We ran GGA-PBEsol on the (110) face of Hf₂NbGe (hafnium niobium germanide) in P4/mmm (thickness t = 7.4 Å) and found that its mean density of states in a window of roughly ±0.2 eV centred on EF is 0.875 states/eV per atom. When a (0001)-oriented slab of CoPd intermetallic (approximately 8 Å thick, {111} in cubic notation, with platinum replacing the outermost palladium) is calculated with GGA-PBEsol, the mean density of states in a window of roughly ±0.2 eV centred on EF is 1.018 states/eV per atom, the spin polarization around the Fermi energy is -60.05 % and the largest single-site spin moment (m_max) is 1.876 Bohr magnetons. When a (0001)-oriented slab of Ag₃Cu intermetallic (ca. 9 Å thick, outermost silver exchanged for zinc) is calculated with HSE06 hybrid DFT, the mean density of states in a window of roughly ±0.2 eV centred on EF is 0.229 states/eV per atom. When the (110) face of TaCuZn₂ intermetallic in P4mm (thickness t = 4.0 Å) is calculated with HISS+SOC, the mean density of states in a window of roughly ±0.2 eV centred on EF is 0.328 states/eV per atom. We ran optB88-vdW on the (010) surface of Y5HfN6 in C2/m (15.2 Å film) and found that its mean density of states in a window of roughly ±0.2 eV centred on EF is 0.241 states/eV per atom. When the (110) face of Nb₃Ir₄Zn intermetallic in P4/mmm (thickness t = 10.1 Å) is calculated with r2SCAN meta-GGA, the mean density of states in a window of roughly ±0.2 eV centred on EF is 0.876 states/eV per atom. We ran PBEsol+SOC on a (0001)-oriented slab of Ti₃Mo₂ intermetallic (approximately 9 Å thick, {111} in cubic notation, with vanadium replacing the outermost titanium) and found that its mean density of states in a window of roughly ±0.2 eV centred on EF is 1.166 states/eV per atom, its largest single-site spin moment (m_max) is 0.961 Bohr magnetons and its largest orbital moment magnitude on any atom is 0.025 Bohr magnetons. We ran r²SCAN+SOC on the (110) face of Hf₄C₃N in P4/mmm (thickness t = 11.4 Å) and found that its mean density of states in a window of roughly ±0.2 eV centred on EF is 0.146 states/eV per atom. We ran DFT-LDA on the (101) face of In₂AlTe₄ (indium aluminum telluride) in I4̄2m (thickness t = 17.0 Å) and found that its mean density of states in a window of roughly ±0.2 eV centred on EF is 0.328 states/eV per atom. When the (001) face of BaPtGa intermetallic in P2₁3 (thickness t = 13.6 Å) is calculated with r2SCAN meta-GGA, the mean density of states in a window of roughly ±0.2 eV centred on EF is 0.543 states/eV per atom. We ran r2SCAN meta-GGA on the (001) face of ordered In₀.₈Ga₀.₂Te in Immm (thickness t = 10.8 Å) and found that its mean density of states in a window of roughly ±0.2 eV centred on EF is 0.390 states/eV per atom. We ran PBEsol+SOC on SmTlSe₂ (samarium thallium selenide) in R3̄m and found that its mean density of states in a window of roughly ±0.2 eV centred on EF is 2.169 states/eV per atom, its largest single-site spin moment (m_max) is 5.186 Bohr magnetons and its largest orbital moment magnitude on any atom is 1.968 Bohr magnetons. We ran r2SCAN meta-GGA on the (100) face of WPd₂ intermetallic in Immm (thickness t = 4.1 Å) (remark: doubtful) and found that its mean density of states in a window of roughly ±0.2 eV centred on EF is 1.111 states/eV per atom. We ran GGA-PBEsol on BaCaZn in C2/m and found that its mean density of states in a window of roughly ±0.2 eV centred on EF is 1.225 states/eV per atom, its Voigt–Reuss–Hill shear modulus is 6.62 GPa, its Young's modulus (Voigt–Reuss–Hill average) is 17.72 GPa, its Poisson's ratio (Voigt–Reuss–Hill average) is 0.339, its polycrystalline longitudinal sound velocity is 2.718 km/s and its polycrystalline transverse sound velocity is 1.341 km/s. When the (101̄0) face of TiPd₂In intermetallic in P6₃/mmc (thickness t = 3.8 Å) is calculated with GGA-PBEsol, the mean density of states in a window of roughly ±0.2 eV centred on EF is 1.382 states/eV per atom. When a (101)-oriented slab of Mg₄GaSn intermetallic (approximately 11 Å thick, {111} in cubic notation, with cadmium replacing the outermost magnesium) is calculated with GGA-PBEsol (remark: doubtful), the mean density of states in a window of roughly ±0.2 eV centred on EF is 0.422 states/eV per atom.